Calculated properties

* amorphous form of Ga₂O₃, O atom (bonded to 4 Ga; 3.69 Å from the defect) at interstitial H (charge -1; as H on metal; nearest metals Ga at 1.5 Å, Ga at 2.9 Å, Ga at 2.9 Å, Ga at 3.0 Å and Ga at 3.3 Å): DFT-r2SCAN (remark: not checked against measurements; a learned potential made the glass; usually not the lowest form at this charge; without the cell's charged background, about 0.2 eV higher per unit of positive charge; with the core hole its sign may differ) initial-state O 1s binding-energy shift (relative to its element's mean in the defect-free film) 0.19 eV, initial-state O 1s binding-energy shift (relative to the same atom without the defect) -0.01 eV
* amorphous InGaZnO4 of low density (5.53 g/cm³), O atom (bonded to 1 In, 2 Ga and 1 Zn; 3.73 Å from the defect) at an O vacancy (charge 0; the missing O was bonded to 1 In and 2 Ga; nearest metals Ga at 1.6 Å, In at 1.7 Å, Ga at 2.5 Å, Zn at 3.0 Å and Ga at 3.5 Å): DFT-r2SCAN (remark: not checked against measurements; a learned potential made the glass; with the core hole its sign may differ) initial-state O 1s binding-energy shift (relative to its element's mean in the defect-free film) 0.24 eV, initial-state O 1s binding-energy shift (relative to the same atom without the defect) -0.15 eV
* amorphous oxide with a metal composition of In:Ga:Zn = 5:1:3, O atom (neighbours Ga at 1.86 Å (which has 4 O), In at 2.10 Å (5 O), In at 2.27 Å (6 O); 2.73 Å from the defect) at an O vacancy (charge +2; the missing O was bonded to 1 In, 1 Ga and 2 Zn; nearest metals Zn at 2.0 Å, Zn at 2.3 Å, In at 2.6 Å, Ga at 2.9 Å and Ga at 3.2 Å): DFT-r2SCAN (remark: not checked against measurements; a learned potential made the glass; includes a lasting rearrangement of the glass; without the cell's charged background, about 0.2 eV higher per unit of positive charge; with the core hole its sign may differ) initial-state O 1s binding-energy shift (relative to its element's mean in the defect-free film) -0.18 eV, initial-state O 1s binding-energy shift (relative to the same atom without the defect) -0.69 eV
* amorphous In-Ga-Zn oxide (In:Ga:Zn = 4:1:1), O atom (bonded to 2 In, 1 Ga and 1 Zn; 2.68 Å from the defect) at interstitial H (charge -1; as H on metal; nearest metals In at 1.8 Å, Zn at 2.1 Å, In at 2.6 Å, Zn at 2.8 Å and In at 3.0 Å): DFT-r2SCAN (remark: not checked against measurements; a learned potential made the glass; usually not the lowest form at this charge; without the cell's charged background, about 0.2 eV higher per unit of positive charge; with the core hole its sign may differ) initial-state O 1s binding-energy shift (relative to its element's mean in the defect-free film) 0.43 eV, initial-state O 1s binding-energy shift (relative to the same atom without the defect) 0.04 eV
* amorphous In2O3, O atom (bonded to 4 In; to 3 In without the defect; 3.02 Å from the defect) at interstitial H (charge -1; as H on metal; nearest metals In at 1.9 Å, In at 2.0 Å, In at 2.9 Å, In at 3.1 Å and In at 3.1 Å): DFT-r2SCAN (remark: not checked against measurements; a learned potential made the glass; usually not the lowest form at this charge; without the cell's charged background, about 0.2 eV higher per unit of positive charge; with the core hole its sign may differ) initial-state O 1s binding-energy shift (relative to its element's mean in the defect-free film) 0.28 eV, initial-state O 1s binding-energy shift (relative to the same atom without the defect) 0.17 eV
* In-Ga-O in the amorphous phase (In:Ga at. ratio 1:1), O atom (bonded to 1 In and 2 Ga; 3.02 Å from the defect) at an O vacancy (charge 0; the missing O was bonded to 3 Ga; nearest metals Ga at 1.5 Å, Ga at 1.7 Å, Ga at 2.5 Å, In at 3.0 Å and Ga at 3.3 Å): DFT-r2SCAN (remark: not checked against measurements; a learned potential made the glass; with the core hole its sign may differ) initial-state O 1s binding-energy shift (relative to its element's mean in the defect-free film) -0.14 eV, initial-state O 1s binding-energy shift (relative to the same atom without the defect) -0.07 eV
* amorphous oxide with a metal composition of In:Ga:Zn = 2:1:1, O atom (bonded to 3 In and 1 Ga; 3.44 Å from the defect) at an O vacancy (charge +2; the missing O was bonded to 2 Ga and 1 Zn; nearest metals Zn at 2.0 Å, Ga at 2.2 Å, Ga at 2.3 Å, Ga at 2.5 Å and Ga at 3.3 Å): DFT-r2SCAN (remark: not checked against measurements; a learned potential made the glass; without the cell's charged background, about 0.2 eV higher per unit of positive charge; with the core hole its sign may differ) initial-state O 1s binding-energy shift (relative to its element's mean in the defect-free film) 0.71 eV, initial-state O 1s binding-energy shift (relative to the same atom without the defect) 0.27 eV
* In-Ga-O in the amorphous phase (In:Ga at. ratio 3:1), O atom (bonded to 3 In and 1 Ga; 2.88 Å from the defect) at interstitial H (charge +1; as a hydroxyl; nearest metals In at 2.4 Å, Ga at 2.7 Å, In at 2.7 Å, In at 2.8 Å and In at 2.9 Å): DFT-r2SCAN (remark: not checked against measurements; a learned potential made the glass; without the cell's charged background, about 0.2 eV higher per unit of positive charge; with the core hole its sign may differ) initial-state O 1s binding-energy shift (relative to its element's mean in the defect-free film) 0.26 eV, initial-state O 1s binding-energy shift (relative to the same atom without the defect) 0.01 eV
* amorphous In-Zn oxide (In:Zn = 1:2), O atom (bonded to 2 In and 2 Zn; 3.66 Å from the defect) at interstitial H (charge +1; as a hydroxyl; nearest metals Zn at 2.5 Å, Zn at 2.5 Å, In at 2.7 Å, In at 2.9 Å and Zn at 3.1 Å): DFT-r2SCAN (remark: not checked against measurements; a learned potential made the glass; includes a lasting rearrangement of the glass; without the cell's charged background, about 0.2 eV higher per unit of positive charge; with the core hole its sign may differ) initial-state O 1s binding-energy shift (relative to its element's mean in the defect-free film) 0.20 eV, initial-state O 1s binding-energy shift (relative to the same atom without the defect) -0.03 eV
* amorphous oxide with a metal composition of In:Ga:Zn = 3:1:2, O atom (bonded to 1 In, 1 Ga and 1 Zn; 3.95 Å from the defect) at an O vacancy (charge 0; the missing O was bonded to 3 In and 1 Zn; nearest metals Zn at 1.5 Å, In at 2.0 Å, In at 2.4 Å, In at 2.7 Å and In at 3.4 Å): DFT-r2SCAN (remark: not checked against measurements; a learned potential made the glass; includes a lasting rearrangement of the glass; with the core hole its sign may differ) initial-state O 1s binding-energy shift (relative to its element's mean in the defect-free film) -0.03 eV, initial-state O 1s binding-energy shift (relative to the same atom without the defect) 0.20 eV
* amorphous oxide with a metal composition of In:Ga:Zn = 1:3:2, O atom (bonded to 2 Ga and 1 Zn; 3.01 Å from the defect) at interstitial H (charge +1; as a hydroxyl; nearest metals Ga at 2.5 Å, Zn at 2.6 Å, Zn at 2.6 Å, Zn at 2.7 Å and Zn at 2.7 Å): DFT-r2SCAN (remark: not checked against measurements; a learned potential made the glass; without the cell's charged background, about 0.2 eV higher per unit of positive charge; with the core hole its sign may differ) initial-state O 1s binding-energy shift (relative to its element's mean in the defect-free film) 0.39 eV, initial-state O 1s binding-energy shift (relative to the same atom without the defect) 0.03 eV
* amorphous In-Ga-Zn oxide (In:Ga:Zn = 5:1:6), O atom (bonded to 1 In and 3 Zn; 3.58 Å from the defect) at interstitial H (charge -1; as a hydroxyl; nearest metals Zn at 2.3 Å, Zn at 2.3 Å, Zn at 2.5 Å, In at 2.6 Å and Ga at 2.7 Å): DFT-r2SCAN (remark: not checked against measurements; a learned potential made the glass; it may ionize in a larger cell; metals trap two of the electrons, and in HSE06 such forms are almost never as stable as charge +1; includes a lasting rearrangement of the glass; without the cell's charged background, about 0.2 eV higher per unit of positive charge; with the core hole its sign may differ) initial-state O 1s binding-energy shift (relative to its element's mean in the defect-free film) -0.46 eV, initial-state O 1s binding-energy shift (relative to the same atom without the defect) -0.43 eV
* amorphous oxide with a metal composition of In:Ga:Zn = 3:2:1, O atom (bonded to 3 In and 1 Ga; 3.33 Å from the defect) at interstitial H (charge +1; as a hydroxyl; nearest metals Ga at 2.4 Å, In at 2.6 Å, Zn at 2.6 Å, Ga at 2.8 Å and In at 3.1 Å): DFT-r2SCAN (remark: not checked against measurements; a learned potential made the glass; without the cell's charged background, about 0.2 eV higher per unit of positive charge; with the core hole its sign may differ) initial-state O 1s binding-energy shift (relative to its element's mean in the defect-free film) 0.31 eV, initial-state O 1s binding-energy shift (relative to the same atom without the defect) 0.12 eV
* In-Ga-O in the amorphous phase (In:Ga at. ratio 1:2), O atom (bonded to 3 Ga; 2.92 Å from the defect) (the lower in shift of 2 such) at an O vacancy holding two H (charge +2; as one H on metal and a hydroxyl; the missing O was bonded to 1 In and 2 Ga; nearest metals Ga at 1.8 Å, In at 2.1 Å, Ga at 2.2 Å, In at 3.3 Å and Ga at 3.6 Å): DFT-r2SCAN (remark: not checked against measurements; a learned potential made the glass; the structure isn't a minimum in HSE06; without the cell's charged background, about 0.2 eV higher per unit of positive charge; with the core hole its sign may differ) initial-state O 1s binding-energy shift (relative to its element's mean in the defect-free film) 0.42 eV, initial-state O 1s binding-energy shift (relative to the same atom without the defect) 0.15 eV
* amorphous oxide with a metal composition of In:Ga:Zn = 2:1:3, O atom (of a hydroxyl; neighbours Ga at 1.90 Å (which has 4 O), In at 2.61 Å (6 O); H at 0.984 Å; 0.98 Å from the defect) at interstitial H (charge +1; as a hydroxyl; nearest metals Ga at 2.4 Å, In at 2.6 Å, In at 2.7 Å, In at 2.8 Å and In at 3.1 Å): DFT-r2SCAN (remark: not checked against measurements; a learned potential made the glass; without the cell's charged background, about 0.2 eV higher per unit of positive charge; with the core hole its sign may differ) initial-state O 1s binding-energy shift (relative to its element's mean in the defect-free film) 0.75 eV, initial-state O 1s binding-energy shift (relative to the same atom without the defect) 1.12 eV
* amorphous In-Ga-Zn oxide (In:Ga:Zn = 1:1:2), O atom (bonded to 1 In and 3 Zn; 3.73 Å from the defect) at an O vacancy (charge 0; the missing O was bonded to 1 In, 1 Ga and 2 Zn; nearest metals Ga at 1.7 Å, Zn at 1.7 Å, In at 1.8 Å, Zn at 2.3 Å and In at 3.4 Å): DFT-r2SCAN (remark: not checked against measurements; a learned potential made the glass; with the core hole its sign may differ) initial-state O 1s binding-energy shift (relative to its element's mean in the defect-free film) -0.31 eV, initial-state O 1s binding-energy shift (relative to the same atom without the defect) -0.02 eV
* Ga-Zn-O in the amorphous phase (Ga:Zn at. ratio 5:1), O atom (bonded to 2 Ga and 2 Zn; to 1 Ga and 2 Zn without the defect; 2.40 Å from the defect) at an O vacancy (charge 0; the missing O was bonded to 3 Ga; nearest metals Ga at 1.4 Å, Ga at 1.5 Å, Ga at 2.1 Å, Ga at 3.2 Å and Ga at 3.3 Å): DFT-r2SCAN (remark: not checked against measurements; a learned potential made the glass; with the core hole its sign may differ) initial-state O 1s binding-energy shift (relative to its element's mean in the defect-free film) 0.30 eV, initial-state O 1s binding-energy shift (relative to the same atom without the defect) 1.09 eV